First-principles data

r2SCAN+rVV10 run on Br-covered Ge(111), reaction H2(g) + Br* → H* + HBr(g) (exchange with a surface group; the two bonds swap partners) at a surface Ge atom, 1.25 nm² cell finished: ZPE contribution to the surface reaction barrier Ea, referenced to the adsorbed reactant = -0.08 eV, ΔE_ZPE of the TS with respect to the separated reactants = 0.05 eV, ZPE correction to the reaction energy, separated reactants → separated products = 0.06 eV
r2SCAN+rVV10 run on H/Si(001)-(2×1), H-covered everywhere but the reaction site, reaction SiH2Cl2(g) → SiH2Cl* + Cl* (dissociative adsorption; SiH2Cl goes to the Si atom and Cl to the Ge atom) at neighbouring atoms of two dimers in one row (bare Si and bare Ge), surface supercell of 2.36 nm² finished: ZPE contribution to the surface reaction barrier Ea, referenced to the adsorbed reactant = -0.02 eV, ΔE_ZPE of the TS with respect to the separated reactants = -0.01 eV, ZPE correction to the adsorption energy of the unreacted adsorbed state = 0.01 eV, difference in zero-point energy between the product and the separated reactants (product minus reactants) = 0.01 eV
r2SCAN+rVV10 run on β-Si3N4(0001) with a mixed termination of 6.0 NH2 nm⁻² and 6.0 NH nm⁻², etch step (*N)2(*NH)TiF + H2O(g) → (*N)2TiF(OH)···*NH2 (H2O adding across the Ti-N back bond (to *NH); Ti in place of the reacting Si atom), in-plane cell area of 1.50 nm² finished: zero-point contribution to the activation barrier measured from the adsorbed reactant = -0.07 eV, ΔE_ZPE of the transition state vs. separated reactants = 0.02 eV, zero-point energy correction to the adsorption energy prior to reaction = 0.08 eV, ΔE_ZPE for forming the product from the separated reactants = 0.14 eV
r2SCAN+rVV10 run on α-cristobalite SiO2(101) with 4.9 single silanols per nm², etch step (*NH)2(*O)SiF + H(g) → (*NH)(*O)SiHF + *NH• (H• breaking the Si-N back bond, from the Si side; NH in place of two of the site's O neighbours), 1.63 nm² cell finished: zero-point energy contribution to the activation energy from the adsorbed state = 0.12 eV, ZPVE correction to the saddle-point energy relative to isolated reactants = 0.15 eV, ZPE correction to the adsorption energy before reaction = 0.03 eV